## trigonal CrNaO8S2 (space group P-3)
r2SCAN+U results
nearest-neighbour bond length d(S–O): 1.45 Å
nearest-neighbour bond length d(Cr–O): 1.97 Å
nearest-neighbour bond length d(Na–O): 2.79 Å

## NaTlO (space group Pmmn)
r2SCAN+rVV10 results
nearest-neighbour bond length d(Na–O): 2.33 Å
nearest-neighbour bond length d(Tl–O): 2.36 Å